{"compound": "niobium pentoxide (Nb₂O₅)", "space_group": "P1̄", "method": "HSE", "computed VBM–CBM gap [eV]": 3.81, "measured": "Nb2O5 (phase not stated): band gap 3.48 eV"}
{"compound": "Ir2CoZn", "space_group": "P4mm", "method": "r²SCAN", "density of states N(E) averaged over approximately EF ± 0.2 eV [states/eV per atom]": 0.773, "⟨vF⟩ [10⁵ m/s]": 3.556, "spin polarization near the Fermi level [%]": -11.13, "maximum spin magnetic moment on a single atom [μB]": 1.670}
{"compound": "Sr₂Au₃Al₆", "space_group": "P6̄2m", "method": "GGA-PBEsol", "C33 [GPa]": 95.33, "C44 [GPa]": 34.81, "Voigt-Reuss-Hill Poisson ratio ν_VRH": 0.333, "longitudinal sound speed in the polycrystalline material [km/s]": 4.082, "transverse acoustic velocity vT in polycrystalline form [km/s]": 2.043, "Debye temperature derived from elastic moduli [K]": 247.4}
{"compound": "Ti₃Ag₂", "space_group": "I4/mmm", "system": "neutral Ti vacancy (V_Ti) (next to 8 Ti), 25-atom cell", "method": "LDA", "density of states N(E) averaged over approximately EF ± 0.4 eV [states/eV per atom]": 0.995}